1. O vacancy near the interface of SiO<sub>2</sub> on both polar faces of 4H-SiC, 1.7 Å into amorphous SiO<sub>2</sub> from interface 2 (C face, (000-1), of 4H-SiC), site bonded to 2 Si: hybrid DFT (HSE06) (remark: one site in one model; one charge is only metastable; this method missed its lab check) optical transition level for charge -2 → -1 above E<sub>V</sub> of 4H-SiC 2.30 eV, Franck-Condon relaxation energy in charge state -1 after the vertical transition from -2 1.09 eV, mass-weighted displacement ΔQ between charge states -1 and -2 2.8 amu^½ Å